Calculated properties

ordered Ta0.5Nb0.5Cr2C3 (space group #47) by PET-OMat-S (machine-learned potential) (remark: doubtful: the cell and its end members may not have kept one structure) → energy of mixing from Ta5NbC6 and Cr5NbC6 in the Pmmm structure 39.75 meV/atom